## Hf<sub>2</sub>RhCu [#123]
r2SCAN results
field gradient Vzz (Cu): 2.31 ×10²¹ V/m²
field gradient's asymmetry (Cu): 0.00
quadrupole coupling size (Cu): 12.3 MHz
highest NQR line (Cu): 6.13 MHz

## CaZnOSe [Cmc21]
r2SCAN results
field gradient Vzz (Ca): -3.83 ×10²¹ V/m²
field gradient's asymmetry (Ca): 0.53
quadrupole coupling size (Ca): 3.78 MHz
highest NQR line (Ca): 0.786 MHz
field gradient Vzz (Zn): -6.80 ×10²¹ V/m²
field gradient's asymmetry (Zn): 0.43

## La6Mg5Ga [Cmmm]
r2SCAN results
field gradient Vzz (Ga): -0.83 ×10²¹ V/m²
field gradient's asymmetry (Ga): 0.53
quadrupole coupling size (Ga): 3.44 MHz
highest NQR line (Ga): 1.80 MHz

## Ti<sub>4</sub>C<sub>2</sub>ON [#10]
r2SCAN results
field gradient Vzz (O): -0.41 ×10²¹ V/m²
field gradient's asymmetry (O): 0.52
quadrupole coupling size (O): 0.252 MHz
highest NQR line (O): 0.072 MHz
field gradient Vzz (N): -0.33 ×10²¹ V/m²
field gradient's asymmetry (N): 0.69

## Mo<sub>2</sub>N [#59]
r2SCAN results
field gradient Vzz (N): -1.30 ×10²¹ V/m²
field gradient's asymmetry (N): 0.42
quadrupole coupling size (N): 0.644 MHz
highest NQR line (N): 0.552 MHz

## Y<sub>11</sub>Ni<sub>4</sub>Zn<sub>9</sub> [#65]
r2SCAN results
field gradient Vzz (Ni): 7.30 ×10²¹ V/m²
field gradient's asymmetry (Ni): 0.59
quadrupole coupling size (Ni): 28.6 MHz
highest NQR line (Ni): 15.1 MHz

## ScI<sub>2</sub> [#186]
r²SCAN+rVV10 results
field gradient Vzz (Sc): -1.42 ×10²¹ V/m²
field gradient's asymmetry (Sc): 0.00
quadrupole coupling size (Sc): 7.54 MHz
highest NQR line (Sc): 1.62 MHz

## Cd<sub>4</sub>Al<sub>6</sub>PoO<sub>12</sub> [#217]
r2SCAN results
field gradient Vzz (Po): 0.00 ×10²¹ V/m²
field gradient Vzz (O): -4.29 ×10²¹ V/m²
field gradient's asymmetry (O): 0.37
quadrupole coupling size (O): 2.65 MHz
highest NQR line (O): 0.776 MHz

## BaRu<sub>3</sub>Sn<sub>6</sub> [#63]
r2SCAN results
field gradient Vzz (Ba): 4.42 ×10²¹ V/m²
field gradient's asymmetry (Ba): 0.95
quadrupole coupling size (Ba): 25.2 MHz
highest NQR line (Ba): 14.4 MHz

## Ag<sub>2</sub>GeF<sub>6</sub> [#14]
r2SCAN results
field gradient Vzz (Ag): 3.02 ×10²¹ V/m²
field gradient's asymmetry (Ag): 0.92
field gradient Vzz (Ge): 1.41 ×10²¹ V/m²
field gradient's asymmetry (Ge): 0.22
quadrupole coupling size (Ge): 6.67 MHz
highest NQR line (Ge): 1.11 MHz

## UOs<sub>3</sub> [#221]
r2SCAN results
field gradient Vzz (U): 0.00 ×10²¹ V/m²

## Sc<sub>4</sub>RhAl<sub>3</sub> [#123]
r2SCAN results
field gradient Vzz (Rh): -4.18 ×10²¹ V/m²
field gradient's asymmetry (Rh): 0.00

## Ba<sub>6</sub>PtCuAu<sub>2</sub> [#146]
r2SCAN results
field gradient Vzz (Cu): 0.05 ×10²¹ V/m²
field gradient's asymmetry (Cu): 0.00
quadrupole coupling size (Cu): 0.243 MHz
highest NQR line (Cu): 0.122 MHz

## CaLaAgSe<sub>2</sub>S [#63]
r²SCAN+rVV10 results
field gradient Vzz (Ag): 2.32 ×10²¹ V/m²
field gradient's asymmetry (Ag): 0.14
field gradient Vzz (Ca): -1.72 ×10²¹ V/m²
field gradient's asymmetry (Ca): 0.50
quadrupole coupling size (Ca): 1.70 MHz
highest NQR line (Ca): 0.355 MHz

## Sc<sub>6</sub>AsP<sub>2</sub>S<sub>3</sub> [#12]
r2SCAN results
field gradient Vzz (As): 0.33 ×10²¹ V/m²
field gradient's asymmetry (As): 0.37
quadrupole coupling size (As): 2.47 MHz
highest NQR line (As): 1.26 MHz
field gradient Vzz (P): 0.23 ×10²¹ V/m²
field gradient's asymmetry (P): 0.13

## Cs<sub>2</sub>NpI<sub>4</sub>Cl<sub>2</sub> [#12]
r²SCAN+U results
field gradient Vzz (Cs): -1.55 ×10²¹ V/m²
field gradient's asymmetry (Cs): 0.86
quadrupole coupling size (Cs): 0.128 MHz
highest NQR line (Cs): 0.025 MHz
field gradient Vzz (I): 18.0 ×10²¹ V/m²
field gradient's asymmetry (I): 0.38